Computed values

| Compound | Space group | Case | Method | Ionization potential (IP) [eV] |
|---|---|---|---|---|
| monoclinic AgBS2 | C2/c, #15 | (001) face, 6.9 Å thin film | HSEsol | 6.8 |
| monoclinic Ba2CaUO6 | P21/c, #14 | (010) face, 6.1 Å thin film | HSEsol | 5.4 |
| rhombohedral CsIBr2 | R-3m, #166 | (10-10) face, 11.1 Å thin film | HSE12 | 6.8 |
| monoclinic AgP3O8 | C2/m, #12 | (110) face, 4.1 Å thin film | DFT-LDA | 7.2 |
| tetragonal BaVNiAs2 | I-4m2, #119 | (100) face, 7.9 Å thin film | HSE06 hybrid DFT | 3.8 |
| rhombohedral PtSe2 | R-3m, #166 | ultrathin sheet, 1 monolayer | MS-PBEl | 5.6 |
| As2SSe2 | R-3m | sheet, 3 layers | rev-vdW-DF2 | 5.4 |
| monoclinic Mg5CdS6 | C2/m, #12 | (010) face, 5.5 Å thin film | r2SCAN+rVV10+SOC | 4.6 |
| hexagonal SnAt2 | P63mc, #186 | ultrathin sheet, number of layers: 3 | TASK | 5.4 |
| orthorhombic CoPSe | Pbca, #61 | (001) face, 16.6 Å thin film | DFT (PBEsol) | 4.9 |
| monoclinic Ge2Si2C | Cm, #8 | (010) face, 7.2 Å thin film | r2SCAN meta-GGA | 5.0 |
| tetragonal YAgS2 | P-421m, #113 | (001) face, 16.3 Å thin film | optB86b-vdW | 5.4 |
| InGaAs2 | - | (110) film, about 8 Å thick, with P for the outermost As | DFT-LDA | 5.3 |
| monoclinic Na2TlAs | P21/m, #11 | (010) face, 11.3 Å thin film | HSE06 hybrid DFT | 3.6 |
| trigonal Cs3F2Cl | P-3m1, #164 | (10-10) face, 3.8 Å thin film | DFT (PBEsol) | 4.9 |
| cubic Rb2SiF6 | Fm-3m, #225 | (110) face, 11.9 Å thin film | optB88-vdW | 8.1 |